First-principles data

Compound	Space group	System	Theory	Remark	Magnetic moment [μB/atom]	observed
PuIn3	Pm-3m	-	PBEsol	not the ground state	1.4	-
TiVSn2S8	P2/m	-1% biaxial strain in the (001) plane	rev-vdW-DF2	-	0.1	-
Mn5B2Sn	I4/mcm	-	r2SCAN	-	1.4	-
triclinic copper tungstate	P-1	-	r2SCAN	-	0.2	-
H2V2O5	C2/m	-	HSE06	-	0.2	-
Sr3MnN3	P63/m	+1% biaxial strain in the (0001) plane	r2SCAN	-	0.2	-
Co2B	I4/mcm	-	SOGGA11	-	0.7	saturation moment per atom = 0.507 μB (Al2Cu type, bulk magnetic measurements)
La2FeIr4Si3	P-4m2	-	optB86b-vdW	not the ground state	0.2	-
HgFe	P4/mmm	on the lattice of PtFe	WC	-	0.0	-
TiIn2AlO6	R3	+2% biaxial strain in the (0001) plane	LDA	-	0.1	-
cobalt metagermanate (CoGeO3)	Cmcm	on the lattice of MnGeO3	vdW-DF-cx	-	0.6	-
TaNbMn2Ni4	P4/mmm	-1% uniaxial strain along [001]	r2SCAN	-	0.7	-
AgCu2F4	P-42m	at 1 GPa	PBEsol	-	0.1	-
PuGa	Pm-3m	-	HSE06	-	2.7	-
Cs4RuO4	C2/m	-	PBEsol	-	0.2	-
ZrRu2N	P4/nmm	on the lattice of ZrNb2N	HSE06	-	0.2	-